We ran PBE+D3(BJ) on monoclinic NbMoSe2Te2 (space group Pm) and found that its ⟨d⟩ from the Nb site to its 6 NNs is 2.723 Å.